Simulation summary

- Mg$_2$AuInS$_4$ [#8]: HSE06 total magnetic moment per atom 0.00 μB/atom
- Mn5Sn7 [I4mm]: r²SCAN+DMFT at 600 K with a fixed double counting, paramagnetic, with an assumed rate for phonons ρ(T = 600 K) calculated within DMFT 186 μΩ·cm
- Y$_3$Cu$_2$Ga$_7$ [#65]: r²SCAN, for the best-conducting or the mean polarisation lowest plasmon energy for the most conductive or the average polarisation 14.17 eV
- La$_3$Sn [#221]: r²SCAN+rVV10 (remark: the magnetic order is undecided) total magnetic moment per atom 0.15 μB/atom
- Sr$_4$FeO$_6$ [#167], (02-21) surface: r2SCAN surface energy γ 0.93 J/m²
- Al$_2$Te$_2$Se [#9]: strained cells' levels (r²SCAN, without spin-orbit coupling) hole deformation potential 1.4 eV
- Mo$_4$FeB$_3$ [#140]: r2SCAN enthalpy of formation -0.39 eV/atom
- BiInSe$_3$ [#11]: derived from AMSET without the carriers' screening of phonons (r²SCAN's bands fitted to HSE06's, with spin-orbit coupling), and from the phonons' Boltzmann equation (r²SCAN+rVV10) ZT_max (n-type, T = 600 K, κ$_{ph}$ scaled from 300 K) 0.29
- CsCl-type NdMg: r²SCAN+rVV10 rigidity modulus 24 GPa, elastic modulus (E) 59 GPa
- InGeTe [#166]: r2SCAN B$_0$ 21 GPa
- chalcopyrite InGaP$_2$: an optimally tuned hybrid (PBE-based, with a spin-orbit correction) computed optimally tuned hybrid-functional separation between the lowest direct gap and the fundamental gap 0.00 eV
- Cu2Ga2TeSe3 [C2]: r²SCAN+rVV10 ρ$_{calc}$ 5.74 g/cm^3, decomposition energy ΔE$_d$ (compound minus competing phases) 14 meV atom⁻¹, crystal binding energy relative to isolated atoms 3.60 eV/atom
- In3PS3 [Cm]: r²SCAN+rVV10 enthalpy of formation -0.59 eV/atom
- Ag$_2$In$_2$GeS$_6$ [#9]: r²SCAN+rVV10 rigidity modulus 18 GPa, elastic modulus (E) 47 GPa
- ReP$_3$ [#62]: r2SCAN rigidity modulus 139 GPa, elastic modulus (E) 333 GPa
- La$_4$Bi$_3$Te [#139], gap: HSE06, wavelength: 193, period: 100, width: 30, height: 150: Meep, on PBEsol extinction ratio of the wire-grid polariser at a wavelength of 193 nm 14.7 dB, wire-grid transmission for the passed polarisation at 193 nm 30 %